Calculations on the reaction C4H9S* + H* → BuSH at a full inhibitor layer of butanethiol (bound by BuSH + OH* → C4H9S* + H2O; 2.7 per nm²) on a-TiO2 (4.1 OH/nm²) (supercell area of 1.46 nm²) with transition-state theory on HSE06-D3(BJ)//r2SCAN+rVV10 (remark: r2SCAN+rVV10 missed its lab check on layers' densities and losses; one patch of a glass that a learned potential made; the reference surface relaxed to a lower form) yield a Arrhenius activation energy of desorption of the gaseous product (250 °C) of 1.00 eV and a log10 of the rate constant of desorption of the gaseous product in s⁻¹ (250 °C) of 8.0.
Calculations on Ga in place of one Ir atom 0.8 Å below the Si-terminated IrSi(011) surface (axes b < a < c, Ga relaxes off the site) with rev-vdW-DF2 (remark: this method missed its lab check on pure metals) yield a substitution energy (Ga taken from gaseous GaH3 minus 3/2 H2, Ir returned to solid Ir) of -1.08 eV.
With ωB97X-D3(BJ), we obtain for gaseous Co(NH2)⁻ (quartet, anion of: amidocobalt) a Co-N distance of 1.905 Å.
With PBE0-D3(BJ)//ωB97X-D3(BJ), we obtain for the gas-phase ion-pair formation e⁻ + Mg(NEt2)(OH) → Mg(NEt2)⁺ (rearranged) + OH⁻ + e⁻ (remark: not checked against measurements) a thermochemical threshold energy at 0 K of 9.53 eV.
With RPBE-D3//r2SCAN+rVV10, we obtain for Hf(NEtMe)4 adsorbed on bare α-MoO3(010) (undissociated, 0.77 molecules/nm²) (remark: not checked against measurements; the gap nearly closes, so it's sensitive to the cell and method) an adsorption energy (negative if bound) of -1.50 eV.
With r2SCAN on HSE06 geometries, we obtain for Cu incorporated on the Hf sublattice (Cu_Hf) in HfZrO4 [Pc] (polar orthorhombic phase, Hf and Zr in alternate (001) planes, charge +1, spin 2, about C1 symmetry, nucleus: O with 1 Cu at 1.98 Å, 2 Zr at 2.14 to 2.34 Å and 1 Hf at 2.24 Å, 1.98 Å from the atom with the most spin) (remark: this charge is never the stable one; a lower, rearranged state exists; in a test radical the isotropic part was over 25% off the all-electron value) an isotropic ¹⁷O hyperfine coupling a of -15.3 MHz and an axial ¹⁷O hyperfine coupling b (A∥ = a + 2b) of -8.07 MHz.
With scalar-relativistic r2SCAN, we obtain for an isolated pair of neutral Sb and Xe atoms (lowest electronic state found, relative to the separate atoms) (remark: not checked against measurements) an interaction energy (0.35 Å apart) of 9899.7 eV, an interaction energy (0.4 Å apart) of 6947.4 eV, an interaction energy (0.45 Å apart) of 5007.0 eV, an interaction energy (0.5 Å apart) of 3700.7 eV, an interaction energy (0.6 Å apart) of 2076.4 eV and an interaction energy (0.7 Å apart) of 1236.9 eV.
With r2SCAN+rVV10, we obtain for the reaction hexyne → C6H10(HO)* (in which the surface's Si-O bond parts, with what it took from the surface in brackets; hexyne = 3-hexyne) on a-SiO2 (4.1 OH/nm²) (supercell area of 1.45 nm²) (remark: one patch of a glass that a learned potential made; the slab has a lower form) a Bader charge of the reacting Si atom at the transition state of 3.30 e and a Bader charge of the reacting O atom at the transition state of -1.28 e.
With PBE0-D3(BJ)/SMD//B3LYP-D4, we obtain for the wet-etch step in which aqueous F⁻ together with NH4⁺ breaks the Si-O bond of Si(OH)2F-OSiH3 (cluster model for SiO2) (reactants plus 3 explicit H2O, preformed etchant complex conc. 1 M, associative mechanism) (remark: this method missed its lab check) a Gibbs energy of the reactant complex relative to the separated reactants (25 °C) of -0.1 kJ/mol, a Gibbs energy of the first transition state relative to the separated reactants (Si-F forms, 25 °C) of 29.0 kJ/mol, a Gibbs energy of the intermediate relative to the separated reactants (adduct, 25 °C) of 6.2 kJ/mol, a Gibbs energy of the second transition state relative to the separated reactants (Si-O breaks, 25 °C) of 60.4 kJ/mol and a Gibbs energy of the product complex relative to the separated reactants (25 °C) of 13.1 kJ/mol.
Calculations on GaCl3 adsorbed on a full inhibitor layer of aniline (bound by aniline → C6H6N* + ½ H2; 2.6 per nm²) on pristine Mo(110) (10 Pa gas pressure, 1.54 nm² cell) with transition-state theory on r2SCAN+rVV10 (remark: not checked against measurements; with estimated vibrations) yield a log10 of the equilibrium fractional coverage by the intact molecule, ignoring reactions (250 °C) of 0.0.
With B2GP-PLYP-D3(BJ)//ωB97X-D3(BJ), we obtain for the gas-phase dissociative ionization e⁻ + HfCp2Me2 → HfCpMe2⁺ + Cp + 2 e⁻ (remark: not checked against measurements) a thermochemical threshold energy at 0 K of 10.61 eV.
With HSE06 on r2SCAN geometries, we obtain for an In atom (bonded to 5 O; to 6 O without the defect; 2.33 Å from the defect) at an O vacancy (charge +2; the missing O was bonded to 3 In; nearest metals In at 2.1 Å, In at 2.1 Å, In at 2.3 Å, In at 3.5 Å and In at 3.6 Å) in In2O3 (amorphous) (remark: such values missed their lab check, which had only other elements; a learned potential made the glass; includes a lasting rearrangement of the glass) a quadrupole coupling C_Q of ¹¹⁵In of 127 MHz.
With DD-PBE0 on HSE06 geometries, we obtain for In incorporated on the Zn sublattice adjacent to a missing Zn atom (In_Zn–V_Zn) in zincite (ZnO) (charge +1, spin 1, about Cs symmetry, nucleus: Zn with 4 O at 1.93 to 2.02 Å, 2.02 Å from the atom with the most spin, mean of 2 alike) (remark: the isotropic part lacks core polarization) an isotropic ⁶⁷Zn hyperfine coupling a of -8.99 MHz and an axial ⁶⁷Zn hyperfine coupling b (A∥ = a + 2b) of 1.13 MHz.
With transition-state theory on r2SCAN+rVV10, we obtain for (cyclopentadienyl)trimethoxohafnium adsorbed on a full inhibitor layer of bis(dimethylamino)dimethylsilane (bound by SiMe2(NMe2)2 → SiC4H12N* + C2H6N*; 1.3 per nm²), less one molecule per cell, on pristine W(110) (supercell area of 1.48 nm²) (remark: not checked against measurements; with estimated vibrations) a Arrhenius activation energy of molecular desorption (250 °C) of 2.99 eV, a log10 of the prefactor of molecular desorption in s⁻¹ (250 °C) of 24.4, a log10 of the rate constant of molecular desorption in s⁻¹ (150 °C) of -11.3, a log10 of the rate constant of molecular desorption in s⁻¹ (250 °C) of -4.5 and a log10 of the rate constant of molecular desorption in s⁻¹ (350 °C) of 0.1.
With r2SCAN, we obtain for Cr incorporated on the Ti sublattice (Cr_Ti) in tausonite (SrTiO3) a unpaired electrons (charge +2) of 0.0, a unpaired electrons (charge +1) of 1, a unpaired electrons (charge 0) of 2, a unpaired electrons (charge -1) of 3, a local moment on the Cr atom (charge +1, in its PAW sphere) of 1.02 μB and a local moment on the Cr atom (charge 0, in its PAW sphere) of 1.80 μB.
Calculations on an O atom (in C4FeO4; bonded to C; one of 4 alike) of reacted Fe(CO)5 (split into C4FeO4 (on Cu) and CO (on Cu)) on bare Cu(111) surface (at a coverage of 1.14/nm²) with RPBE ΔSCF on r2SCAN+rVV10 geometries (remark: not checked against measurements; other products may be lower) yield a core-level O 1s binding-energy shift (relative to O bonded to C in gaseous Fe(CO)5, the mean over its unlike such atoms, after adding the adsorbate-free surface's work function) of -3.66 eV.
With HSE06, we obtain for a Ge dangling bond (backed by three Ge) with added H near the interface of GeO2 on Ge(001) (model 2) (0.0 Å deep in Ge, measured from interface 2) (remark: one site in one model; a lower structure may be missing; not checked against measurements) a binding energy (positive if bound) relative to a free H atom (charge 0 before and after) of 3.02 eV, a binding energy (positive if bound) relative to a free H atom (Fermi level at the VBM of Ge) of 3.02 eV, a binding energy (positive if bound) relative to a free H atom (Fermi level at mid-gap of Ge) of 2.70 eV and a binding energy (positive if bound) relative to a free H atom (Fermi level at the CBM of Ge) of 2.37 eV.
With r2SCAN, we obtain for a Ga atom (bonded to 4 O; 3.00 Å from the defect) at interstitial H (charge -1; as H on metal; nearest metals Zn at 1.7 Å, In at 1.8 Å, Ga at 3.0 Å, Zn at 3.0 Å and Ga at 3.5 Å) in a-InGaZnO4 model prepared by cooling at 270 K/ps (remark: such values missed their lab check; a learned potential made the glass; usually not the lowest form at this charge) a quadrupole coupling C_Q of ⁷¹Ga of 11.9 MHz and a field-gradient asymmetry η of 0.88.
Calculations on an O atom (bonded to 4 Zn; 2.21 Å from the defect) at an O vacancy holding two H (charge +2; as one H on metal and a hydroxyl; the missing O was bonded to 1 In and 3 Zn; nearest metals Zn at 1.9 Å, Zn at 2.2 Å, In at 2.3 Å, Zn at 2.8 Å and Zn at 3.1 Å) in amorphous In-Zn oxide (In:Zn = 1:5) with LAK on r2SCAN geometries (remark: such values missed their lab check; a learned potential made the glass) yield a quadrupole coupling C_Q of ¹⁷O of 3.04 MHz.
With LAK on r2SCAN geometries, we obtain for a Zn atom (bonded to 5 O; 3.68 Å from the defect) at interstitial H (charge -1; as H on metal; nearest metals Zn at 1.6 Å, Zn at 1.8 Å, In at 2.2 Å, Zn at 2.6 Å and Zn at 3.4 Å) in amorphous In-Zn oxide (In:Zn = 1:3) (remark: such values missed their lab check; a learned potential made the glass; usually not the lowest form at this charge; includes a lasting rearrangement of the glass) a quadrupole coupling C_Q of ⁶⁷Zn of -15.9 MHz.
Calculations on dissociative electron attachment to gas-phase SnCl3I yielding I⁻ and SnCl3 with CCSD(T)//ωB97X-D3(BJ) (remark: not checked against measurements) yield a thermochemical threshold energy at 0 K of -0.51 eV.
Calculations on β-Ga2O3 (C2/m) with Ge on 4.17% of the Ga sites (1.6×10²¹ cm⁻³) (periodic array of neutral dopants, site beside 4 O, at the undoped r2SCAN lattice, site symmetry m, no spin-orbit coupling) with LAK on r2SCAN geometries (remark: not checked against measurements; another form is close in energy, and other methods may prefer it) yield a Fermi level above the conduction band edge (undoped host with as many electrons in jellium) of 1.343 eV.
With LAK on r2SCAN geometries, we obtain for an O atom (bonded to 1 In, 1 Ga and 1 Zn at 1.85 to 2.15 Å) in amorphous mixed oxide of indium, gallium and zinc in the atomic proportions 4:1:1 (no defects, quench #2) (remark: such values missed their lab check; a learned potential made the glass) a quadrupole coupling C_Q of ¹⁷O of 4.31 MHz.
With ωB97M-V//PBE0-D3(BJ), we obtain for gaseous CoCl2(py) (py: pyridine) a ground-state spin multiplicity of 4.